DFT results

| compound | symmetry | case | functional | result |
|---|---|---|---|---|
| GaSeF | C2/m, #12 | - | HSE06+D3(BJ) | calculated band gap E_g 3.11 eV |
| CH4N2Se | P21/c, #14 | - | mTASK | calculated smallest direct gap 5.804 eV |
| Ca3Ga2O6 | I4/mmm, #139 | -1% uniaxial strain along [100] | SCAN | atomic volume 12.2 Å3/atom |
| Co7In | Fm-3m | - | LDA | magnetic moment per atom 1.31 Bohr magnetons per atom |
| InScSe2 | P4/mmm, #123 | - | GGA-PBEsol | wavenumber of the lowest-lying optical phonon at the Brillouin zone centre (negative if imaginary) 46.85 cm⁻¹ |
| CrFeIr2 | P2/m, #10 | - | LDA | near-Fermi-level density of states (DOS, window half-width ≈ 0.2 eV) 1.035 states/eV per atom; maximum spin magnetic moment on a single atom 0.000 μ_B |
| AgAlSTe | Cc, #9 | P1 order with 67% unlike pairs | r²SCAN | atomic volume 25.6 Å3/atom |
| IrF4 | Fdd2, #43 | +1% biaxial strain in the (100) plane | HSE | maximum spin magnetic moment on a single atom 0.737 μ_B |